First-principles data

| Compound | Symmetry | Case | Functional | Remark | Result |
|---|---|---|---|---|---|
| diamond cubic silicon | Fd-3m | H(i)–Se(Si), charge 0, spin 1/2, about C3v symmetry, nucleus: H with 1 Si at 1.53 Å, part of the defect, 5.96 Å from the atom with the most spin | DD-PBE0 on HSE06 geometries | the cell is far too small for this state | ¹H Fermi contact coupling 9.14 MHz; ¹H dipolar hyperfine coupling T (A∥ = a_iso + 2T) 0.08 MHz; Voronoi spin population of the atom 0.005 electrons |
| protonolysis reaction MoOCl4(g) + CH3CH2OH(g) → MoO(CH3CH2O)Cl3(g) + HCl(g) | - | - | CCSD(T)//ωB97X-D3(BJ) | the same calculation in ωB97M-V missed its lab check on transition metals' reaction enthalpies | ΔHr(T = 298 K) -45.8 kJ/mol |
| GaP (F-43m) with C on 1.56% of the P sites (3.9×10²⁰ cm⁻³) | - | periodic array of neutral dopants, at the undoped r2SCAN lattice, no spin-orbit coupling | DFT-r2SCAN | the same calculation in HSE06 missed its lab check | m_opt (pristine host, rigid-band model, equal hole density) 0.440 m_0; bare plasma energy for the same number of holes in the rigid bands of the undoped host 1.10 eV |
| reactant complex (RC) of the gas-phase abstraction reaction Sc(N(CH3)2)3 + NH2 → Sc(CH3NCH2)(N(CH3)2)2 + NH3 | - | in the doublet electronic state | PBE0-D3(BJ)//ωB97X-D3(BJ) | not checked against measurements | ΔH_298 with respect to the isolated reactants -192.3 kJ/mol |
| cubic scandium oxide | - | Ir(Sc) defect, substitutional 8a site bonded to 6 O, mean bond length at the site 2.12 Å, chemical-potential limit that minimises the formation energy, μ_Ir − μ_Ir(elemental) = 0 eV, μ_Sc − μ_Sc(elemental) = -7.52 eV | r2SCAN with HSE06 band edges | an unsure finite-size correction; not checked against measurements | E_f(q = -4, EF = E_VBM) 19.84 eV |
| calcium and molybdenum co-doped HfO2, antipolar orthorhombic phase (Pbca), at 3.12% and 3.12% of cation sites, respectively | - | fully relaxed, single Hf30CaMoO64 SQS | r2SCAN+rVV10 | not checked against measurements | min(apc, bpc, cpc) 4.995 Å; intermediate edge length of the pseudocubic cell 5.054 Å; pseudocubic long-axis length 5.221 Å |
| Sn_Ir at the Σ3 (111)[1-10] STGB in CsCl-type IrAl | - | preferred segregation site, areal solute density 1/0.62 nm⁻² | DFT-r2SCAN | - | distance between the tin solute and its closest iridium neighbor 2.52 Å; distance between the tin solute and its closest aluminum neighbor 2.72 Å; QTAIM charge of the Sn solute -0.17 e; Voronoi volume VV of solute Sn 17.1 Å³ |
| hexagonal palladium silicide | P-62m | Ni(Si) defect, most stable of the symmetry-inequivalent sites, chemical-potential limits from the pure elements or the onset of spontaneous vacancies, other compounds neglected | DFT-r2SCAN | not checked against measurements | Ni impurity formation energy in the Pd-rich limit, referenced to bulk Ni -0.07 eV; Ni impurity formation energy in the Si-rich limit, referenced to bulk Ni 2.01 eV |
| fluorinated rutile GeO2(110), with 5.6 terminal F and 5.6 bridging F per nm² | - | etch step *GeF + *O + HF(g) + HF(g) → *GeF-F + *O-H + HF(g) (HF splitting its H-F bond over GeF and O, with a second HF as the proton's relay), 1.07 nm² cell | r2SCAN+rVV10 | sensitive to the slab's thickness | highest occupied level of the slab relative to the vacuum level before reaction -9.76 eV; E_LUMO (slab, before reaction, vs. vacuum) -7.01 eV |
| O2 interstitial in amorphous In-Zn oxide with a cation ratio of In:Zn = 1:2 | - | at a site beside a void where it rests at charge 0 as a triplet O2 molecule, with O bonded to Zn at 2.25 Å, Zn at 2.41 Å, and O bonded to no metal, Fermi level at the conduction band minimum, against O2 gas | DFT-HSE06 | a learned potential made the glass; not checked against measurements, and a related check on crystals missed; without dispersion; one site in one model | defect formation energy E^f[X^q] for q = -2 0.39 eV |
| chlorinated α-Al2O3(0001), with 5.1 terminal Cl and 5.1 bridging OH per nm² | - | reaction O-H* + Ta(NMe2)5 → O-Ta(NMe2)4* + HNMe2 (first ligand exchange), A = 1.37 nm² per surface cell | ωB97M-V//r2SCAN+rVV10 | r2SCAN+rVV10 missed its lab check on barriers; a higher saddle may lie on the way | activation barrier relative to an intermediate 4.04 eV; ETS relative to separated reactants 1.31 eV; barrier for the back reaction out of an intermediate 3.22 eV |
| dried a-SiO2 with strained, exposed Si atoms and 1.4 free OH groups per nm² | - | N atom (bonded to 2 C and Zr, and to Si of the surface; one of 2 alike) of intact adsorbed ZrCp(NMe2)3, surface coverage 0.69 nm⁻² | PBEsol ΔSCF on r2SCAN+rVV10 geometries | its lab check passed, but had no case like this; one small patch, and a learned potential made the glass; the surface is metastable, as it has a lower form; partly dissociated, with a bond stretched by over 18%; at best metastable, as a reacted form is lower | EB(N 1s) (adsorbate-free surface E_vac = 0, calibrated to one experimental line) 405.15 eV |